reaction Ru(tmm)(CO)3* → Ru(CH2C(CH)CH2)(CO)3* + H* on Ru(10-15) precovered with 2.4 tmm per nm², 1.69 nm² cell, tmm: trimethylenemethane | harmonic transition-state theory on optB88-vdW//rev-vdW-DF2 (remark: the same calculation in rev-vdW-DF2 missed its lab check on clean surfaces' barriers; a ligand is bound by another atom than usual; the barrier may be far too high, as the path may not begin at the reactant's lowest pose; may be too fast, as any rise to the separated fragments isn't counted) | log10 of the forward rate constant in s⁻¹ (200 °C) 5.5 | log10 of the forward rate constant in s⁻¹ (300 °C) 7.1 | log10 of the forward rate constant in s⁻¹ (400 °C) 8.2
CH3CHCH2N(CH3)CH3* → CH3CHCHN(CH3)CH3* + H* on Al/Cu-terminated θ-CuAl2(101) | harmonic transition-state theory on RPBE//rev-vdW-DF2 | log10 of the forward rate constant in s⁻¹ (200 °C) 6.3 | log10 of the forward rate constant in s⁻¹ (300 °C) 7.7 | log10 of the forward rate constant in s⁻¹ (400 °C) 8.8 | log10 of the backward rate constant in s⁻¹ (300 °C, per site at unit coverages) 7.0
CH3NH* → CH3* + NH* on the Al/Cu-terminated η2-CuAl(001) surface, indexed with b < c < a | harmonic transition-state theory on RPBE//rev-vdW-DF2 | log10 of the forward rate constant in s⁻¹ (200 °C) -8.7 | log10 of the forward rate constant in s⁻¹ (300 °C) -4.7 | log10 of the forward rate constant in s⁻¹ (400 °C) -1.8 | log10 of the backward rate constant in s⁻¹ (300 °C, per site at unit coverages) -7.6
reaction HfCpCl2* → HfCl2* + (Cp)* on Hf/N-terminated HfN(100) | harmonic transition-state theory on rev-vdW-DF2 (remark: this method missed its lab check on barriers; a much lower path may exist; DFT didn't follow the whole path) | log10 of the forward rate constant in s⁻¹ (200 °C) -1.3 | log10 of the forward rate constant in s⁻¹ (300 °C) 1.1 | log10 of the forward rate constant in s⁻¹ (400 °C) 2.9 | log10 of the backward rate constant in s⁻¹ (300 °C, per site at unit coverages) 3.5
the reaction SiF2CH3* → SiFCH3* + F* on Co/Si-terminated CoSi2(110) | harmonic transition-state theory on r2SCAN+rVV10//rev-vdW-DF2 (remark: the same calculation in rev-vdW-DF2 missed its lab check on barriers) | log10 of the forward rate constant in s⁻¹ (200 °C) 8.3 | log10 of the forward rate constant in s⁻¹ (300 °C) 9.1 | log10 of the forward rate constant in s⁻¹ (400 °C) 9.7 | log10 of the backward rate constant in s⁻¹ (300 °C, per site at unit coverages) 11.0
dissociation of adsorbed CH3CH2I into C2H5* and I* on Rh(111) bearing 1.3 hexafluoroacetylacetonate per nm², 1.57 nm² cell, hfac: hexafluoroacetylacetonate | harmonic transition-state theory on RPBE//rev-vdW-DF2 (remark: further bonds break past the saddle) | log10 of the forward rate constant in s⁻¹ (200 °C) 10.8 | log10 of the forward rate constant in s⁻¹ (300 °C) 11.2 | log10 of the forward rate constant in s⁻¹ (400 °C) 11.4 | log10 of the backward rate constant in s⁻¹ (300 °C, per site at unit coverages) 2.5
N(CH3)2 ligand dissociation on Al/Ru-terminated RuAl(110) (Al(N(CH3)2)Cl* → AlCl* + N(CH3)2*) | harmonic transition-state theory on RPBE//rev-vdW-DF2 | log10 of the forward rate constant in s⁻¹ (200 °C) 5.6 | log10 of the forward rate constant in s⁻¹ (300 °C) 6.7 | log10 of the forward rate constant in s⁻¹ (400 °C) 7.6 | log10 of the backward rate constant in s⁻¹ (300 °C, per site at unit coverages) 9.9
reaction Ir(EtCp)(CO)2* → Ir(EtCp)(CO)* + CO* on Ir(111) precovered with 5.6 NH per nm², 1.61 nm² surface supercell | harmonic transition-state theory on RPBE//rev-vdW-DF2 (remark: the layer rearranges into a higher form than its reference, and a lower one may exist; an adsorbate's ring lies on the surface, and has nearly left its metal; the layer has a lower arrangement that the search missed; the barrier may be too high, as the path starts above the reactants' lowest state; the search may have missed a lower arrangement of the layer; may be too fast, as any rise to the separated fragments isn't counted) | log10 of the forward rate constant in s⁻¹ (200 °C) 4.6 | log10 of the forward rate constant in s⁻¹ (300 °C) 6.1 | log10 of the forward rate constant in s⁻¹ (400 °C) 7.2
the reaction SiH3N(CH3)2* → N(CH3)2* + SiH3* on Si-terminated tetragonal MoSi2(112) precovered with 1.8 C6H6 per nm², 1.65 nm² cell | harmonic transition-state theory on rev-vdW-DF2 (remark: this method missed its lab check on clean surfaces' barriers; an adsorbed state may be short-lived; the barrier may be too high, as the path starts above the reactants' lowest state; the surface itself rearranges; may be too fast, as any rise to the separated fragments isn't counted) | log10 of the forward rate constant in s⁻¹ (200 °C) 2.5 | log10 of the forward rate constant in s⁻¹ (300 °C) 4.4 | log10 of the forward rate constant in s⁻¹ (400 °C) 5.6
the reaction Mo((CH3)3CN)2(N(CH3)2)2* → Mo((CH3)3CN)(N(CH3)2)2* + (CH3)3CN* on Mo(110) precovered with 14.3 Zn per nm², 1.75 nm² cell | harmonic transition-state theory on optB88-vdW//rev-vdW-DF2 (remark: the same calculation in rev-vdW-DF2 missed its lab check on clean surfaces' barriers; may be too fast, as any rise to the separated fragments isn't counted) | log10 of the forward rate constant in s⁻¹ (200 °C) -10.3 | log10 of the forward rate constant in s⁻¹ (300 °C) -6.5 | log10 of the forward rate constant in s⁻¹ (400 °C) -3.8 | log10 of the reaction probability per collision from the gas (300 °C) -17.0
the reaction Ni(CH2CHCH2)(Cp)* → Ni(cyclo[CCHCHCHCH])(CH2CHCH2)* + H* on Al/Ni-terminated NiAl(110) precovered with 22.4 Ni per nm², 0.94 nm² cell | harmonic transition-state theory on rev-vdW-DF2 (remark: this method missed its lab check on clean surfaces' barriers; the surface itself rearranges; the program warned about an electronic state; an adsorbate's ring lies on the surface, and has nearly left its metal; an adsorbed state may be short-lived; the barrier may be too high, as the path starts above the reactants' lowest state; only an estimate, as no saddle converged; may be too fast, as any rise to the separated fragments isn't counted) | log10 of the forward rate constant in s⁻¹ (200 °C) 4.3 | log10 of the forward rate constant in s⁻¹ (300 °C) 5.8 | log10 of the forward rate constant in s⁻¹ (400 °C) 6.9
TiSi2(131) surface step Ti(CH3)(ad) → Ti(CH2)(ad) + H(ad) (Strukturbericht C54, Si/Ti-terminated, cell edges a < b < c) | harmonic transition-state theory on r2SCAN+rVV10//rev-vdW-DF2 (remark: the same calculation in rev-vdW-DF2 missed its lab check on barriers) | log10 of the forward rate constant in s⁻¹ (200 °C) 1.8 | log10 of the forward rate constant in s⁻¹ (300 °C) 3.6 | log10 of the forward rate constant in s⁻¹ (400 °C) 4.9 | log10 of the backward rate constant in s⁻¹ (300 °C, per site at unit coverages) 8.8